Computed values

r2SCAN+rVV10 gives ZnIn$_{2}$Se$_{3}$S (space group P1) an average phonon frequency of the Zn atoms of 143 cm-1, an average phonon frequency of the In atoms of 126 cm-1, an average phonon frequency of the Se atoms of 149 cm-1 and an average phonon frequency of the S atoms of 247 cm-1.

r2SCAN+rVV10 and r2SCAN gives Ba$_{3}$As$_{4}$ (space group Fdd2) a 44 component of the elastic stiffness tensor in Voigt notation of 19.4 GPa, a 55 component of the elastic stiffness tensor in Voigt notation of 16.5 GPa and a 66 component of the elastic stiffness tensor in Voigt notation of 24.4 GPa.

r2SCAN with spin–orbit coupling predicts that holes in Sn3GeO5 (space group P21) has a thermopower at 300 K for a doping level of 1e+18 cm⁻³ of 477 μV K⁻¹, a thermopower at 300 K for a doping level of 1e+19 cm⁻³ of 282 μV K⁻¹, a thermopower at 300 K for a doping level of 1e+20 cm⁻³ of 114 μV K⁻¹ and a thermopower at 300 K for a doping level of 1e+21 cm⁻³ of 37 μV K⁻¹.

r²SCAN gives Nd3MnAlS7 (space group P63) (at 300 K) a median free path ℓ of the phonons that carry heat of 53 nm, a median v$_{g}$ of heat-carrying phonons of 2.5 km/s and a median relaxation time τ of the heat carriers of 15 ps.

r²SCAN gives Sr2PtTiO6 (space group P21/c) a u$_{rms}$(Ti) along a at 298 K of 0.067 Å, a root-mean-square displacement of titanium atoms along b at 298 K of 0.061 Å, an rms displacement of Ti along c at 298 K of 0.062 Å, a u$_{rms}$(O) along a at 298 K of 0.090 Å, a root-mean-square displacement of oxygen atoms along b at 298 K of 0.091 Å and an rms displacement of O along c at 298 K of 0.087 Å.

r²SCAN gives Na$_{5}$Nd$_{4}$Si$_{4}$O$_{16}$F (space group I$\bar{4}$) a per-axis rms displacement of Na atoms from equilibrium at 0 K of 0.074 Å, a per-axis rms displacement of Nd atoms from equilibrium at 0 K of 0.032 Å, a per-axis rms displacement of Si atoms from equilibrium at 0 K of 0.041 Å, a per-axis rms displacement of O atoms from equilibrium at 0 K of 0.060 Å and a per-axis rms displacement of F atoms from equilibrium at 0 K of 0.067 Å.

r2SCAN+U gives Ni2NbBO6 (space group Pnma) (at 300 K) a median free path ℓ of the phonons that carry heat of 76 nm, a median v$_{g}$ of heat-carrying phonons of 3.7 km/s and a median relaxation time τ of the heat carriers of 17 ps.

r²SCAN gives alpha-sodium aluminum dioxide (at 600 K) a median free path ℓ of the phonons that carry heat of 4.8 nm, a median v$_{g}$ of heat-carrying phonons of 4.7 km/s and a median relaxation time τ of the heat carriers of 1.1 ps.

r2SCAN+U+rVV10 predicts that Cs$_{3}$Ti$_{2}$Br$_{9}$ (space group Cmc2$_{1}$) has an energy above the convex hull of 0.0 meV per atom and a theoretical density of 4.33 g/cm3.

r²SCAN gives Mg3BeAl8O16 (space group P63mc) (at 600 K) a median free path ℓ of the phonons that carry heat of 33 nm, a median v$_{g}$ of heat-carrying phonons of 5.4 km/s and a median relaxation time τ of the heat carriers of 4.5 ps.

r2SCAN+rVV10 gives RbSmTe$_{2}$ (space group R$\bar{3}$m) (at 300 K) a 100 × F$_{cubic}$/F$_{harmonic}$ at classical thermal displacements of 23, a 100 × τ$_{4ph}$⁻¹/τ$_{total}$⁻¹ for heat-carrying modes of 12 and a percentage contribution of tunneling to thermal conductivity of 3.

r2SCAN with spin–orbit coupling predicts that BiTe$_{2}$ (space group C2/m) (remark: The undoped crystal's own electrons and holes change the coefficient by 10 μV/K or more up to 10¹⁹ per cm³ at 300 K, up to 10¹⁹ at 600 K and up to 10²⁰ at 900 K, and the second set's often at heavier doping and lower temperature too. Those values hang on the gap, and on giving electrons and holes the same relaxation time. r2SCAN usually makes a gap too narrow. HSE06 gives these bands a gap of 0.15 eV) has a σ/τ (no doping, third principal direction, T = 300 K) of 0.077 ×10¹⁸ per Ω m s, a σ/τ (no doping, third principal direction, T = 600 K) of 0.40 ×10¹⁸ per Ω m s and a σ/τ (no doping, third principal direction, T = 900 K) of 1.2 ×10¹⁸ per Ω m s.

r²SCAN gives SrCaMo$_{2}$O$_{8}$ (space group I$\bar{4}$m2) a per-axis rms displacement of Sr atoms from equilibrium at 0 K of 0.040 Å, a per-axis rms displacement of Ca atoms from equilibrium at 0 K of 0.052 Å, a per-axis rms displacement of Mo atoms from equilibrium at 0 K of 0.037 Å and a per-axis rms displacement of O atoms from equilibrium at 0 K of 0.069 Å.

r²SCAN gives Zn7P10 (space group Fdd2) a strongest IR peak position of 220 cm-1, an intensity of the strongest infrared line of 422 km/mol, an IR intensity summed over all modes of 3855 km/mol and a largest ω$_{LO}$ among the polar modes of 496 cm-1.

HSE06 with spin–orbit coupling gives p-type carriers in SrPdSi (space group P2$_{1}$3) a thermopower at 600 K for a doping level of 1e+18 cm⁻³ of 17 μV K⁻¹, a thermopower at 600 K for a doping level of 1e+19 cm⁻³ of 17 μV K⁻¹, a thermopower at 600 K for a doping level of 1e+20 cm⁻³ of 17 μV K⁻¹ and a thermopower at 600 K for a doping level of 1e+21 cm⁻³ of 18 μV K⁻¹.

r²SCAN gives chalcopyrite CdSnP2 (space group I-42d) a dE_g/dT at 300 K of -0.30 meV/K, a zero-point renormalization of the band gap of -62 meV, a vibrational correction to the energy gap at 300 K including zero-point motion of -120 meV, a ΔE$_{g}$ (0 K → 300 K) of -58 meV and an isotropic average of the electronic dielectric tensor of 10.60. As measured, it has an electronic permittivity of 10 (chalcopyrite).